{"formula": "hexagonal V4AuC2S", "sg": "P-6m2", "case": "neutral S vacancy (Vac_{S}), 32 atoms per supercell, pure elements as reference", "xc": "HSE06", "remark": "doubtful: it includes the strain energy of another functional's geometry", "formation enthalpy [eV]": 2.1}
{"formula": "orthorhombic Sc3Cu (010) surface", "sg": "Immm", "case": "9.5-Å-thick slab", "xc": "PBEsol", "E_surf [J m⁻²]": 1.2}
{"formula": "orthorhombic PbInGaO4", "sg": "Imma", "xc": "HSE06", "average volume per atom [Å³ per atom]": 14}
{"formula": "orthorhombic BaMgO2 (010) surface", "sg": "Pnma", "case": "6.9-Å-thick slab", "xc": "PBEsol", "remark": "doubtful: the cells may differ in a second way, such as a distortion that only some of them made, so their differences needn't come from the stated change", "IP [eV]": 4.7}
{"formula": "cubic TaNbWMo", "sg": "F-43m", "case": "neutral Mo vacancy (VMo), 32 atoms per supercell, pure elements as reference", "xc": "MACE-MPA-0 (machine-learned potential)", "formation enthalpy [eV]": 2.9}
{"formula": "orthorhombic InGaPSb (100) surface", "sg": "Pmm2", "case": "14.7-Å-thick slab", "xc": "PBEsol", "E_surf [J m⁻²]": 0.4}
{"formula": "tetragonal Mg3Ge2 (100) surface", "sg": "P43212", "case": "8.0-Å-thick slab", "xc": "r2SCAN", "remark": "doubtful", "electron work function [eV]": 3.8}
{"formula": "trigonal RaCa2As2 (10-11) surface", "sg": "P-3m1", "case": "11.2-Å-thick slab", "xc": "HSE06", "electron affinity (EA) [eV]": 1.7}